Calculations on SnZrGeSiO$_8$ (Imm2, #44) with LDA (remark: doubtful: the cell and its end members may not have kept one structure) yield an energy of mixing ΔE$_{mix}$ (reference states: Sn$_2$GeSiO$_8$ and Zr$_2$GeSiO$_8$, both in space group Imm2) of 12.64 meV/atom.